Q: What does MN12-SX give for InAuHf [F-43m]?
A: The calculated band gap is 0.84 eV.

Task: estimate the SOGGA11 result for Ge3S4Se2 [P3m1].
Answer: calculated band gap 0.21 eV